Simulation summary

RbPS₃ in Immm by r2SCAN => calculated smallest direct gap 2.100 eV
cadmium mercury zinc selenide (CdHgZnSe₃) in Cm by optB86b-vdW (remark: doubtful: the gap is so narrow that the bands may be crossed or inverted) => calculated smallest direct gap 0.040 eV